DFT results

Compound & Space group & Case & Theory & Remark & Result & expt. \\
\hline
Pb2FeCoO6 & Fm-3m & at 4 GPa & vdW-DF-cx & - & average DOS within approximately ±0.2 eV of the Fermi level 0.590 states/eV per atom; DOS spin polarization near E$_F$ -9.48 %; max. atomic spin moment m$_s$ 2.523 μB & - \\
Cs$_2$PtC$_2$ & P$\bar{3}$m1, #164 & biaxial ε$_∥$ = -0.75%, (10$\bar{1}$0) plane & DFT (PBE) & doubtful & m$_h$* (harmonic average over directions) 0.361 mₑ & - \\
HfTa$_2$C$_3$ & P$\bar{3}$m1, #164 & under biaxial strain of -3.6% in the (0001) plane, other dimensions fixed & SevenNet-0 (machine-learned potential) & - & E(ε) − E(0) 64.46 meV atom⁻¹; average in-plane stress (tensile positive) -26.41 GPa & - \\
CsAu$_3$O$_2$ & P$\bar{3}$m1, #164 & - & DFT (PBE) & - & bulk modulus K 9 GPa & - \\
SnZn4S3Se2 & R3m & - & DFT (PBEsol) & - & formation enthalpy -0.60 eV atom⁻¹ & - \\
InSb & P4/nmm & - & DFT (r2SCAN) & doubtful & average DOS within approximately ±0.2 eV of the Fermi level 0.456 states/eV per atom; Fermi-surface average of v$_F$ 8.326 10⁵ m/s & - \\
cubic BAs & F-43m & - & DFT (PBE) & - & calculated electronic band gap 1.22 eV & band gap 1.82 eV (zincblende) \\
InGaAlAs$_3$ & P3m1, #156 & - & GFN1-xTB (tight binding) & - & C$_{44}$ 13.86 GPa; Hill-averaged Poisson ratio 0.361; theoretical Vickers hardness (H$_v$, empirical model) 2.779 GPa; longitudinal sound speed in the polycrystalline material 4.090 km/s; transverse sound velocity v$_t$ of the polycrystalline aggregate 1.906 km/s; Debye characteristic temperature from elastic data 222.0 K & - \\